{"compound": "trigonal Pb2K2CS", "space_group": "P3m1", "method": "SevenNet-l3i5 (machine-learned potential)", "isotropic shear modulus μ (Hill approximation) [GPa]": 10.35, "VRH Young's modulus [GPa]": 25.99, "elastic constant C11 [GPa]": 36.19, "elastic constant C12 [GPa]": 9.45, "elastic constant C13 [GPa]": 6.75, "elastic constant C33 [GPa]": 40.96}